First-principles data

At the DFT-r2SCAN level, the point defect V_Se^0 in Rb2Se2O7 in C2/c, no. 15 (Se-rich) shows a formation energy of 4.63 eV. According to r²SCAN+U, the point defect V_O^0 in SrTi4O8 in P-1, no. 2 (site 2i at 0.32 0.19 0.33, O-rich) has a formation energy of 6.14 eV. At the r²SCAN+U level, the point defect V_Cr^0 in Cr2SiO4 (chromium(II) orthosilicate) in Fddd, no. 70 (Cr-rich) shows a formation energy of 2.27 eV. At the DFT-r2SCAN level, a neutral Ba vacancy in orthorhombic BaF2 in Pnma (Ba-rich) shows a formation energy of 14.27 eV. According to r²SCAN+rVV10, a neutral Se vacancy in W3MoSe8 in P-6m2 (site 2h at 1/3 2/3 0.44, Se-rich) has a formation energy of 3.05 eV. According to DFT-r2SCAN, the point defect v_V^0 in A15 V3Ge (V-rich) has a formation energy of 2.09 eV. At the r²SCAN+rVV10 level, the point defect V_Se^0 in Bi2Se2S in R-3m, no. 166 (Se-rich) shows a formation energy of 1.93 eV. At the r²SCAN+U level, the point defect V_Mo^0 in rutile molybdenum dioxide in P4_2/mnm, no. 136 (Mo-rich) shows a formation energy of 5.02 eV.